First-principles data

Crystal & Space group & Case & Functional & W$_{adh}$ with Mg(0001) (DFT, r²SCAN) [J m⁻²] & r2SCAN wetting ratio with Mg(0001) \\
\hline
Hf3TaN & Pm-3m & partner: Mg(0001) & r²SCAN & 2.27 & 1.86 \\